HSE06 hybrid DFT predicts that Mg at the Ti position (Mg_Ti) in TiPt7 (space group C2/m) (on 1 of 4 sublattice sites) has a substitution energy of 1.20 eV.
r2SCAN meta-GGA predicts that a (110)-oriented surface of TiCrMnAl (space group F-43m) (8.4 Å slab) (remark: doubtful) has a mean distance to the nearest neighbour of 2.566 Å, a distance between the film's outermost nuclei of 6.480 Å and a shortest distance between two atoms of 2.487 Å.